Simulation summary

scalar-relativistic CCSD(T) run on an isolated pair of neutral N and Se atoms, lowest electronic state found, spin-unrestricted (remark: unlike r2SCAN's) finished: Nα − Nβ at R = 0.4 Å = 1
hybrid DFT (HSE06) run on wurtzite GaN with Gd on 50% of the cation sites, stress-free, one quasi-random Ga24Gd24N48 cell, single domain (remark: not checked against measurements) finished: elastic stiffness constant C11 = 171 GPa, elastic stiffness constant C12 = 106 GPa, elastic stiffness constant C13 = 108 GPa, elastic stiffness constant C33 = 169 GPa, elastic stiffness constant C44 = 61 GPa